The reaction MoCl4* + H2 → MoHCl3* + HCl on hydroxylated monoclinic ZrO2(-111), with 4.5 bridging OH per nm², carrying the product of MoCl5 → MoCl4* + Cl* (1.33 nm² of surface per supercell) was studied in r2SCAN+rVV10 (remark: an unconfirmed saddle; the precursor's own reaction is doubtful; the reference surface relaxed to a lower form), where its H-Cl distance at the transition state (a bond that the reaction forms) equals 1.59 Å, its Mo-H distance at the transition state (a bond that the reaction forms) equals 1.85 Å, its H-H distance at the transition state (a bond that the reaction breaks) equals 0.91 Å, its Zr-Cl distance at the transition state (a bond that the reaction breaks) equals 2.75 Å, its Mo-Cl distance at the transition state (a bond that the reaction breaks) equals 3.86 Å and its lower bound on the transition state's imaginary frequency equals 103 cm-1. the sodium–gold neutral-atom pair in isolation (lowest-energy state found, with respect to the isolated atoms) was studied in scalar-relativistic r2SCAN (remark: not checked against measurements), where its interaction energy (0.6 Å apart) equals 723.0 eV, its interaction energy (0.7 Å apart) equals 425.8 eV, its interaction energy (0.8 Å apart) equals 261.0 eV, its interaction energy (0.9 Å apart) equals 164.5 eV, its interaction energy (1 Å apart) equals 105.6 eV and its interaction energy (1.1 Å apart) equals 68.26 eV. Interstitial H neighboring a substitutional Al impurity at the Hf site in m-hafnium oxide (total magnetic moment 1 μB for q = -1 and 0 μB for q = -2, metastable configuration at q = -2) was studied in HSE06 hybrid DFT (remark: one charge is never the lowest (negative U); a lower electronic state was found; one charge would lose its carrier to a band; depends on the cell's size; such values missed their lab check), where its relaxation energy (charge -1, from the geometry of charge -2) equals 0.83 eV, its Huang Rhys factor (charge -1, from the geometry of charge -2) equals 25, its effective phonon energy (charge -1, along the -1/-2 configuration coordinate) equals 26 meV, its relaxation energy (charge -2, from the geometry of charge -1) equals 0.56 eV, its Huang Rhys factor (charge -2, from the geometry of charge -1) equals 14 and its effective phonon energy (charge -2, along the -1/-2 configuration coordinate) equals 25 meV. The band of the Ge-H stretch of GeH bonded to three Si (one mode per cell) at the reacting site after the step PH3(g) → PH2* + H* (at the two atoms of one dimer (bare Si and bare Ge)) on bare Si(001) slab with the (2×1) reconstruction (computational cell 2.4 nm² in area) was studied in r2SCAN+rVV10 (remark: the product may have lower forms), where its harmonic wavenumber equals 2082 cm-1, its anharmonic wavenumber (Morse estimate) equals 2002 cm-1 and its harmonic wavenumber with D in place of H equals 1482 cm-1. Within rev-vdW-DF2, the reaction SiBrI2* → SiBrI* + I* on Si-terminated NbSi2(10-12) (remark: not checked against measurements) is found to have a reaction energy (each species adsorbed separately) of -0.53 eV. Interstitial Zn in ScAl₇N₈ (Cm, monoclinic) (chemically ordered alloy, elemental reservoirs (Δμi = 0 for all species)) was studied in r2SCAN with HSE06 band edges (remark: a lower state may be missing; not checked against measurements), where its formation energy with Fermi level in mid gap equals 4.37 eV and its most stable charge with Fermi level in mid gap equals 2 e. Within G0W0 from r2SCAN + r2SCAN relaxation energies, interstitial C in HZO (P-1, triclinic) (chemically ordered alloy) (remark: a lower state may be missing; a charge may not be stable; the host's gap may be too narrow; not converged with the cell's size; not checked against measurements) is found to have a transition level above valence band (+2/+1) of 3.65 eV and a transition level above valence band (+1/0) of 3.59 eV. Within r2SCAN+rVV10, the reaction Ru(EtCp)(dmpd) → Ru(dmpd)* + EtCp* (Ru(EtCp)(dmpd) = (2,4-dimethylpentadienyl)(ethylcyclopentadienyl)ruthenium) at a full inhibitor layer of butanal (bound by butanal → C4H7O* + ½ H2; 5.6 per nm²), less one molecule per cell, on pristine TiN(100) (1.78 nm² of surface per supercell) (remark: not checked against measurements; a structure isn't fully relaxed; a surface atom is drawn up, over an unknown barrier; from a constrained structure, not a true saddle; its electronic state is in doubt) is found to have a transition-state energy (relative to the separated reactants) of 6.10 eV, an activation barrier (from the adsorbed state) of 6.90 eV and a shift of the transition-state energy by the inhibitor (inhibited less uninhibited surface, each at its best site) of 5.83 eV. Within ωB97X-D3(BJ), the reactant complex of the gas-phase reaction Hf(CH3O)(MeCp)2(CH3) + C6H5OH → Hf(OC6H5)(MeCp)2(CH3) + CH3OH (singlet; second reactant: a molecular model of a phenolic hydroxyl; surface modeled: an oxidised carbon mask, or a resist) is found to have an entropy at 298 K and 1 bar relative to the separated reactants of -186.7 J/(mol K) and a total Hirshfeld charge on the first reactant's atoms of 0.08 e. Within r2SCAN+rVV10, the band of the O-H stretch of OH bonded to Si (2 modes per cell) at the reacting site before the step O-H* + HfCp(NMe2)3 → O-Hf(C5H5)(NMe2)2* + HNMe2 on α-cristobalite SiO₂(101) slab bearing 4.9 single silanols (≡Si-OH) per square nanometer of surface (computational cell 1.6 nm² in area) (remark: such values missed their lab check in r2SCAN+rVV10) is found to have a harmonic wavenumber (intensity-weighted mean) of 3773 cm-1, an anharmonic wavenumber (Morse estimate) of 3582 cm-1 and a harmonic wavenumber with D in place of H of 2748 cm-1. Within r2SCAN+rVV10, one Ir atom on a free-standing trigonal-prismatic (1H) MoTe₂ monolayer lacking one Te atom in the upper face and the Te atom directly beneath it (remark: not checked against measurements; leaving the opening costs more) is found to have a barrier to pass through the sheet from where it lands of 0.19 eV. An ordered monolayer of the phosphonic acid C4H11O3P (R-PO(OH)2 → RPO3* + H2, R = butyl) on bare Ru(0001) surface (packing density 3.97 molecules/nm², 1 per supercell) was studied in rev-vdW-DF2 (remark: not checked against measurements), where its reaction energy per molecule (from the uncoated surface and the gas, negative if favourable) equals -2.23 eV, its reaction energy per area (from the uncoated surface and the gas, negative if favourable) equals -8.8 eV/nm² and its work function of the uncoated surface equals 5.35 eV.